Computed values

| formula | symmetry | functional | states at the Fermi level [per eV per atom] |
|---|---|---|---|
| Sr2FeGa3 | P63/mmc | DFT (r2SCAN) | 0.32 |
| Nb2NiS4 | C2/m | DFT (r2SCAN) | 0.49 |
| W4SiB | P4/mcc | DFT (r2SCAN) | 0.48 |
| Y2MgPt3Ge4 | P-4m2 | DFT (r2SCAN) | 0.30 |
| CaZnIn3 | I4mm | DFT (r2SCAN) | 0.18 |
| SrRh2Ge | Cmcm | DFT (r2SCAN) | 0.22 |
| LaMgRhIn3 | Pmma | DFT (r2SCAN) | 0.41 |
| SrCaPd | Pnma | DFT (r2SCAN) | 0.57 |
| YCBr | C2/m | r2SCAN+rVV10 | 0.24 |
| FeNiIr4Ga2 | P4/mmm | DFT (r2SCAN) | 0.63 |
| MgZr4Cu | P4/mmm | DFT (r2SCAN) | 0.65 |
| Sr8Al | I4/mmm | DFT (r2SCAN) | 0.80 |
| Hf2Zr3Ni2 | C2/m | DFT (r2SCAN) | 0.96 |
| ThAl3 | P63/mmc | DFT (r2SCAN) | 0.55 |
| Zr3CrMn8 | P1 | DFT (r2SCAN) | 0.68 |
| Pt7ZnSi2 | I4/mmm | DFT (r2SCAN) | 0.40 |